We ran r2SCAN+rVV10 on a (10-1) slab of K3SbO4 in P2/c, #13 and found that its surface energy per unit area is 0.5 J/m2. When TaTl3O4 in Imm2, #44 is calculated with r2SCANh, the ΔEf is -1.8 eV atom⁻¹. We ran r2SCAN on Zn8Se7S in F-43m and found that its effective mass of electrons is 0.14 m₀. We ran r2SCAN+rVV10 on Th4SiBi3 in P2/c, #13 and found that its ΔEf is -0.8 eV atom⁻¹.